With r²SCAN+rVV10, we obtain for NiZnP (I4/mmm) a near-Fermi-level density of states (DOS, window half-width ≈ 0.2 eV) of 0.209 states/eV per atom. With evGW0@PBEsol, we obtain for strontium metatantalate (P4/mmm) a theoretical bandgap of 3.84 eV. When SrTa2O6 (orthorhombic, Pnma) is measured, the band gap is 4.4 eV. With HSE06, we obtain for cadmium monoxide (R3m) (uniaxial strain ∥ [0001]: +2%) a theoretical minimum direct band gap of 1.049 eV, a total energy per atom referenced to zero strain of 1.560 meV per atom and an axial stress under uniaxial loading (tensile positive) of 1.594 GPa. Experimentally, unstrained CdO (cubic, Fm-3m) has a smallest direct gap of 2.27 eV. Calculations on Al3Rh2Nb (P4/mmm) (biaxial ε∥ = +2%, (001) plane) with OFR2 yield a near-Fermi-level density of states (DOS, window half-width ≈ 0.2 eV) of 0.407 states/eV per atom, a total energy per atom referenced to zero strain of 9.110 meV per atom and a mean in-plane normal stress in the tension-positive convention of 5.268 GPa. With PBEsol+DMFT, we obtain for RhMn3 (Pm-3m) (biaxial ε∥ = +0.75%, (001) plane) a theoretical bandgap of 0.00 eV. Calculations on Sn2AsTe (R-3m) with PBEsol yield a V/N of 26.8 Å³ per atom. Calculations on Mo3WS6Te2 (P3m1) with rVV10 (remark: without LO-TO splitting) yield a highest Γ-point phonon frequency of 430 cm⁻¹. Calculations on Ta2Mo2C3 (C2/m) with PBEsol yield a V/N of 11.7 Å³ per atom. Calculations on SnMoTi2 (Cmcm) with PET-OMat-S (machine-learned potential) yield a G_VRH of 60.14 GPa, a Young's modulus (Voigt–Reuss–Hill average) of 156.9 GPa, a Poisson's ratio νH in the Hill approximation of 0.305, a longitudinal sound velocity vl (polycrystalline) of 5.370 km/s, a S-wave velocity of the polycrystalline material of 2.845 km/s and an elastic Debye temperature θD of 365.7 K. Calculations on InAu5Sb (P4/mmm) with WC yield a near-Fermi-level density of states (DOS, window half-width ≈ 0.2 eV) of 0.325 states/eV per atom. Calculations on Mg6S2Te3Se (Cm) with PBEsol yield a static εr of 7.8. Calculations on K2YO6I (Fm-3m) with LDA yield a bulk modulus B0 of 131 GPa.